Simulation summary

Formula & Space group & Case & Theory & Remark & Result \\
\hline
Ge3Si2C & P3m1 & (11-20) surface, t_film = 3.7 Å & GAM & - & ionization potential 4.70 eV \\
YHBrI & P63mc & 2D form, 4L & r²SCAN+D3(BJ) & doubtful & ionization potential 5.74 eV \\
MnPd2Ga & I4/mmm & (100) surface, t_film = 7.9 Å & vdW-DF2 & - & density of states within about 0.2 eV of the Fermi energy 0.590 states/eV per atom; maximum site-projected spin moment 4.005 μ_B \\
BaMgCu & P4/nmm & neutral Mg vacancy, 24-atom cell, from the pure elements & WC & doubtful: it relaxed to a cell whose proportions differ from the given one's by over 8% & formation energy E_f 1.43 eV \\
BiSb5Se9 & P31m & - & N12 & - & calculated electronic band gap 0.29 eV \\
HfPd4Au4 & I4/mmm & - & r²SCAN & - & enthalpy of formation -0.47 eV/atom \\
FeAl3Si2 & I4cm & iron-site manganese (Mn_Fe), substituted fraction x = 1/4 & r²SCAN & - & density of states within about 0.4 eV of the Fermi energy 0.243 states/eV per atom \\
LaNiSnSi & Cmcm & - & MACE-MPA-0 (machine-learned potential) & - & enthalpy of formation -0.74 eV/atom \\